Calculated properties

r²SCAN gives CaRhSn2 [Cmcm, #63] a phonon energy ħω below which 50% of the resistivity ρ(77 K) arises of 11 meV.
r²SCAN gives Cu2CdSnSeS3 [Cm, #8] an average Cu vibrational frequency ω_av of 109 cm⁻¹, an average Cd vibrational frequency ω_av of 97 cm⁻¹, an average Sn vibrational frequency ω_av of 140 cm⁻¹, an average Se vibrational frequency ω_av of 153 cm⁻¹ and an average S vibrational frequency ω_av of 256 cm⁻¹.
r²SCAN+U predicts that Ba4Mn3HfO12 [R-3m, #166] (calculated at 600 K) has a cubic anharmonic force as a percentage of the harmonic force at classical thermal displacements of 20, a four-phonon share of heat-carrying phonon scattering in per cent of 10 and a percent of lattice heat conduction due to interband phonon tunneling of 18.
HSE gives MnGeN2 (manganese germanium nitride) [Pna21, #33] an ε_∞ of 5.56, an index of refraction of 2.36, an optical birefringence of 0.030, a R (below E_g) of 0.164 and an electronic contribution to the polarizability of 6.82 Å³ per formula unit.
r²SCAN+rVV10 predicts that CsAuTe [Pmma, #51] has a specific heat c_v at 298 K of 0.161 kJ/(kg K).
r²SCAN predicts that La3ONS2 [C2/m] (at 300 K) has an intragranular κ_lat along the a axis (grain size 100 nm) of 2.9 W/(m·K), a single-grain lattice thermal conductivity κ_l (b axis, 100 nm grain) of 4.8 W/(m·K) and a κ_L along c in a single 100 nm grain of 1.9 W/(m·K).
r²SCAN+U predicts that ZrTaVO6 [P42nm, #102] (calculated at 300 K) has a frequency ω at which the normalized cumulative κ_L reaches 50% of 74 cm⁻¹ and a frequency ω at which the normalized cumulative κ_L reaches 90% of 207 cm⁻¹.
r²SCAN predicts that benitoite (BaTiSi3O9) (calculated at 300 K) has a lattice thermal conductivity (k_L) of 3.1 W/(m·K), a lattice contribution to thermal conductivity in the isotopically pure limit of 3.1 W/(m·K), a lattice thermal conductivity including grain-boundary scattering (100 nm grains) of 2.6 W/(m·K), a phononic thermal diffusivity of 1.5 mm²/s, a ρc_v of 2.03 MJ/(m³ K) and an anharmonic phonon linewidth as a percentage of phonon frequency (weighted by heat capacity) of 2.0.